DFT results

Crystal; Symmetry; Case; Functional; Remark; Density of states within about 0.2 eV of the Fermi level [states/eV per atom]
(100) Ga2Pd2La surface; No. 129; 4.4 Å slab; DFT-r2SCAN; doubtful; 0.618
RuLaGe; No. 129; -; OFR2; -; 0.781
(11-20) Ti4C2PSe surface; No. 187; 8.0 Å slab; SOGGA; -; 0.475
(100) ScLa2Te2S2 surface; No. 139; 4.8 Å slab; DFT-PBEsol; -; 0.863